DFT results

| formula | symmetry | system | method | remark | result |
|---|---|---|---|---|---|
| ThNa2Rb2O4 | C2/m | - | HSE06 hybrid DFT | - | theoretical max. energy gap near EF 3.316 eV; theoretical energy gap between occupied and unoccupied states 3.316 eV |
| Zn4CuAu2 | R-3m | neutral Cu-on-Zn antisite (Cu_{Zn}) (13-fold site), 28-atom cell, μi = μi(pure element) | r2SCAN+SOC | - | E_f 0.34 eV |
| cubic tin dioxide | Pa-3 | P substituting for O (P_{O}), 1/16 substitution | DFT (PBEsol) | - | substitution energy E_sub 5.23 eV |
| Zn3Cu2Ta | P4/mmm | neutral Zn-site vacancy (V_{Zn}) (14-fold site), 24-atom cell, μi = μi(pure element) | HSE06 hybrid DFT | doubtful: it includes the strain energy of another functional's geometry | E_f 1.41 eV |